DFT results

With r2SCAN+rVV10, we obtain for Li2Ca6Mg3ZrS12 (Cm) a net spin moment of 0.00 μ_B/atom.
With r2SCAN+rVV10, we obtain for the molybdenum sulfide Mo2S7 (P3m1) a net spin moment of 0.00 μ_B/atom.
With r²SCAN, we obtain for the lutetium hafnium tantalum nitride LuHfTaN4 (P21/c) a net spin moment of 0.00 μ_B/atom.
Calculations on WMoB2 (I41md) with r²SCAN yield a net spin moment of 0.00 μ_B/atom.
With r2SCAN+rVV10, we obtain for ZnGa4As4Te (P-3m1) a net spin moment of 0.00 μ_B/atom.
With r²SCAN, we obtain for NiCuSb2 (P-3m1) a net spin moment of 0.00 μ_B/atom.
Calculations on the Mn-Pt-Cu compound Mn2Pt2Cu3 (C2/m) with r²SCAN yield a net spin moment of 0.00 μ_B/atom.
Calculations on Ra2BaLaPd4 (Pmm2) with r²SCAN yield a net spin moment of 0.00 μ_B/atom.
Calculations on Ti2MoC2O2 (P63/mmc) with r²SCAN yield a net spin moment of 0.00 μ_B/atom.
Calculations on Li2Mg6HfW3O18 (P3) with r2SCAN+U yield a net spin moment of 0.00 μ_B/atom.
With r²SCAN, we obtain for Nb11Pd (P4/mmm) a net spin moment of 0.00 μ_B/atom.
With r²SCAN, we obtain for the dysprosium ruthenium silicide DyRuSi2 (Immm) (remark: 4f moments left out) a net spin moment of 0.00 μ_B/atom.
With r²SCAN, we obtain for the platinum lead silicide Pt6Pb2Si (P-62m) a net spin moment of 0.00 μ_B/atom.
Calculations on Rh2Ge3O9 (C2/c) with r²SCAN yield a net spin moment of 0.00 μ_B/atom.
Calculations on the thallium bismuth sulfide TlBiS2 (R-3m) with HSEsol yield a net spin moment of 0.00 μ_B/atom.
With r²SCAN, we obtain for the hafnium aluminum carbide Hf7Al2C5 (R-3m) a net spin moment of 0.00 μ_B/atom.
Calculations on TaNbO4F2 (Pmmn) with r2SCAN+rVV10 yield a net spin moment of 0.00 μ_B/atom.
With r2SCAN+U, we obtain for inverse trirutile Cr2WO6 a net spin moment of 0.00 μ_B/atom.
With r²SCAN, we obtain for the Zr-Bi compound ZrBi2 (I4/mcm) a net spin moment of 0.00 μ_B/atom.
With r2SCAN+rVV10, we obtain for AgZr7S14 (P-3) a net spin moment of 0.00 μ_B/atom.
Calculations on ordered Hg0.25Cd0.75In1.25Ga0.75S4 (R3m) with r²SCAN yield a net spin moment of 0.00 μ_B/atom.
Calculations on Pr4Ru3Rh12Hg9B8 (P6mm) with r²SCAN (remark: 4f moments left out) yield a net spin moment of 0.00 μ_B/atom.
Calculations on Pd6BiAs2 (P-62m) with r²SCAN yield a net spin moment of 0.00 μ_B/atom.
Calculations on La2HfN2S2 (I41/acd) with r²SCAN yield a net spin moment of 0.00 μ_B/atom.
With vdW-DF3-opt2, we obtain for AsP (Pnma) a net spin moment of 0.00 μ_B/atom.
Calculations on LaRuPtSi2 (P4/nmm) with r²SCAN yield a net spin moment of 0.00 μ_B/atom.
Calculations on the strontium ruthenium phosphide Sr4Ru7P8 (P42/mmc) with SCAN yield a net spin moment of 0.00 μ_B/atom.
With r²SCAN, we obtain for the beryllium gallium aluminum oxide BeGaAlO4 (Pnma) a net spin moment of 0.00 μ_B/atom.
With r²SCAN, we obtain for LiGaBr4 (I-4) a net spin moment of 0.00 μ_B/atom.
With r²SCAN, we obtain for the hafnium nickel silver telluride Hf16NiAg8Te7 (P4mm) a net spin moment of 0.00 μ_B/atom.
Calculations on the Os-Pd-Au-Sn compound OsPd11Au4Sn16 (P-3m1) with r²SCAN yield a net spin moment of 0.00 μ_B/atom.
Calculations on the potassium copper niobium sulfide KCu2NbS4 (Ama2) with r²SCAN yield a net spin moment of 0.00 μ_B/atom.